Computed values

Q: What does r2SCAN+rVV10 give for Ge4SSeTe2 [Pm]?
A: The average nearest-neighbor distance around Ge (CN = 3) is 2.630 Å.